crystal	space group	functional	result
LaBi3O6	P2/c	DFT (r2SCAN)	ΔHf -1.89 eV atom⁻¹
HKMG stack (TaC gate, 2.3 nm HfO2 HK, 0.5 nm SiO2 IL, contact plane containing 3 Ru, O plane containing 3 N)	-	PBEsol interface line-up with HSE06 oxide band edges	effective workfunction 4.48 eV